First-principles data

Within DFT-PBE, the (110) surface of B2 TaW (13.8 Å film) is found to have a surface energy of 2.9 J/m².

Mo2Ga5 in P4/mbm, no. 127 was studied in DFT-PBE, where its volume equals 16 Å³ per atom.